Ta2N (P-31m), Sb migration by the vacancy mechanism, on Ta's site, paired with a vacancy of Ta by PBEsol on r2SCAN geometries (remark: the same calculation in r2SCAN missed its lab check) => activation energy of diffusion at a fixed vacancy concentration 2.93 eV
ruthenium monosilicide (RuSi) (Pm-3m), vacancy-assisted Pd migration, on Ru's site, paired with a vacancy of Ru by RPBE on r2SCAN geometries (remark: the same calculation in r2SCAN missed its lab check; may not be converged with the cell's size; an upper bound) => activation energy of diffusion at a fixed vacancy concentration 3.20 eV
trimolybdenum silicide (Mo3Si) (Pm-3n), vacancy-assisted Cu migration, on Mo's site, paired with a vacancy of Mo by optB86b-vdW on r2SCAN geometries (remark: the same calculation in r2SCAN missed its lab check; an upper bound) => activation energy of diffusion at a fixed vacancy concentration 1.58 eV
ZrSi2 (Cmcm), Pt migration by the vacancy mechanism, on Si's site, paired with a vacancy of Si, axes c < a < b by r2SCAN (remark: this method missed its lab check) => activation energy of diffusion at a fixed vacancy concentration 1.94 eV